formula	symmetry	case	experiment	functional	remark	result
SnBeAg2Se4	I-42m, No. 121	-	-	r2SCAN+rVV10	-	elongation of the Wulff shape 1; flatness of the equilibrium crystal habit 1.03; fractional area of the dominant set of symmetry-equivalent faces on the Wulff polyhedron 31 %; weighted surface energy of the Wulff shape 0.51 J/m^2; formation energy at a particle size of 5 nm -0.301 eV atom⁻¹; degree of sphericity of the equilibrium crystal habit 0.97
Nb9O25As	C2, No. 5	-	-	HSE06	-	calculated bandgap 3.8 eV
Pd3AgS4	P42/m, No. 84	-	-	r2SCAN	-	ΔEf -0.4 eV atom⁻¹
La2InTe	Cmcm	-	-	r2SCAN	-	rigidity modulus 28 GPa; tensile modulus 70 GPa
Ag16Cu8NiO32P7	P1, No. 1	(100) surface	-	r2SCAN	perhaps lowered by a distortion	γ_surf 0.5 J/m^2
CuNa2KO2	I4mm, No. 107	-	-	an optimally tuned hybrid (PBE-based, with a spin-orbit correction)	-	calculated optimally tuned hybrid-functional separation between the lowest direct gap and the fundamental gap 0.46 eV
MgSnBi2	I-42d	(001) surface	-	r2SCAN+rVV10	-	γ_surf 0.6 J/m^2
SnPbTeSe	R3m, No. 160	-	-	HSE06+D3	-	net spin moment 0.0 μB/atom
CrScC2	P63/mmc, No. 194	-	-	r2SCAN+rVV10	-	rigidity modulus 143 GPa; tensile modulus 345 GPa
Sr3Ga4O9	R32	(01-15) surface	-	r2SCAN	perhaps lowered by a distortion	γ_surf 0.8 J/m^2
pyrochlore Mn2Tl2O7	-	-	saturation moment per atom 0.498 μB (pyrochlore)	HSE06	-	net spin moment 0.5 μB/atom
Co2Y2Ge2C	C2/m, No. 12	-	-	r2SCAN	-	net spin moment 0.0 μB/atom